Simulation summary

LDA gives MgCoO₂ (magnesium cobalt oxide) (Pmmm, no. 47) (+1% equibiaxial strain in (100)) (remark: doubtful) a DOS near EF (about ±0.4 eV) of 0.726 states/eV per atom. rev-vdW-DF2 gives SnSi₂S (Cm, no. 8) (at 1.5 GPa) a DOS near EF (about ±0.4 eV) of 0.296 states/eV per atom. GFN1-xTB (tight binding) gives Mo₃ReS₈ (molybdenum rhenium sulfide) (Imm2, no. 44) (under uniaxial strain of +1.5% in the [100] direction, other dimensions fixed) (remark: doubtful: it relaxed to a cell whose proportions differ from the given one's by over 8%) a DOS near EF (about ±0.4 eV) of 0.227 states/eV per atom, an E_strained − E_unstrained of 1.666 meV atom⁻¹ and a uniaxial stress σ (positive in tension) of 1.944 GPa. vdW-DF gives the K-Y-Ag compound KYAg₁₀ (P6/mmm, no. 191) a DOS near EF (about ±0.4 eV) of 0.411 states/eV per atom. LDA predicts that ordered Si₁.₅Ge₀.₅C (P3m1, no. 156) has a DOS near EF (about ±0.4 eV) of 0.245 states/eV per atom. PBE gives Nb₇Co₆ μ phase (-1% uniaxial strain parallel to [0001]) a DOS near EF (about ±0.4 eV) of 1.037 states/eV per atom. LDA predicts that Mg₃CuO₄ (magnesium copper oxide) (Pm3̄m, no. 221) has a DOS near EF (about ±0.4 eV) of 0.167 states/eV per atom. LDA gives PbGe₇ (lead germanide) (Pmm2, no. 25) a DOS near EF (about ±0.4 eV) of 0.117 states/eV per atom. LDA predicts that Ga7Sb6As (R3m) has a DOS near EF (about ±0.4 eV) of 0.039 states/eV per atom. PBE gives the Fe-Co-Ni compound Fe₃Co₁₀Ni (P3m1, no. 156) a DOS near EF (about ±0.4 eV) of 1.173 states/eV per atom, a spin polarisation in the vicinity of the Fermi level of -38.16 % and a maximum local spin moment of 2.196 μB. LDA gives Mg2Cu4S3Te3 (P3m1) a DOS near EF (about ±0.4 eV) of 0.531 states/eV per atom. revPBE gives ordered W₀.₅Mo₀.₅Al₅ (P312, no. 149) a DOS near EF (about ±0.4 eV) of 0.194 states/eV per atom.